Computed values

AgBiO2 (R-3m)
functional: optB86b-vdW
volume per atom: 18 A^3/atom

Al4NaO27Re4W3 (Pc), (110) face
functional: r²SCAN
specific surface energy: 1.2 J/m2

RuRh3In4 (Cmmm)
functional: r2SCAN+rVV10
B_0: 183 GPa

CoO24Ta9 (P1)
functional: HSE06
calculated direct gap E_g^dir: 3.72 eV

PdSnSe (Pca21)
functional: vdW-DF3-opt2
magnetic moment: 0.0 μ_B/atom

AgAuZn2 (P4/mmm)
functional: G0W0 from r2SCAN
G0W0 quasiparticle lifetime of electrons 2 eV above the Fermi level: 19.8 fs
G₀W₀ IMFP for 2 eV electrons: 24.8 nm
G₀W₀ IMFP for 5 eV electrons: 5.6 nm
G0W0 hole lifetime at 2 eV: 13.1 fs
inelastic mean free path (IMFP) of 2 eV holes from G₀W₀: 14.0 nm

AsSi6 (Pnma)
functional: r²SCAN
density ρ: 2.84 g/cm³
cohesive energy (E_coh): 4.32 eV atom⁻¹
Fermi-level density of states: 0.326 per eV per atom

Ag2Cu4Se7Ta2Te (Pm)
functional: r2SCAN+rVV10
calculated bandgap: 1.5 eV

Ba2HgSe3 (Pnma)
functional: r2SCAN+rVV10
formation energy per atom: -1.7 eV atom⁻¹

Ga2In7Ni9 (P6/mmm)
functional: r2SCAN, for its lowest face
γ_s: 1.25 J/m2
Φ: 4.62 eV

Mn4GeSi3 (Pm)
functional: r²SCAN
shear modulus μ: 79 GPa
elastic modulus (E): 184 GPa

FeO4V (P-1), double counting: following, bands: pbesol, kelvin: 600, wavelength: 633
functional: PBEsol+DMFT at 600 K with a U on the anions, paramagnetic, at long wavelengths
long-wavelength refractive index from DMFT: 2.51